Compound	Case	Functional	Remark	Result
wurtzite aluminum nitride	defect pair of a hydrogen interstitial and a native nitrogen interstitial, Q = -1, S = 1/2, point group ~Cs	r²SCAN on HSE06 geometries	this charge is never the stable one	summed spin population Σρ(Al) 0.04 electrons; summed spin population Σρ(H) 0.06 electrons; summed spin population Σρ(N) 0.89 electrons
α-alumina	defect pair of germanium substituting for aluminum and the oxygen vacancy, spin-1/2 center with charge -2 and roughly C1 symmetry	PBEsol on HSE06 geometries	-	summed spin population Σρ(Al) 0.18 electrons; summed spin population Σρ(Ge) 0.47 electrons; summed spin population Σρ(O) 0.35 electrons